First-principles data

We ran r2SCAN on PBEsol geometries on Sn randomly substituted for W in W in #229 (concentration of 6.0 per 100 host sites) and found that its estimated relative weight of W states in the Fermi-level PDOS is 97 % and its estimated relative weight of Sn states in the Fermi-level PDOS is 3 %.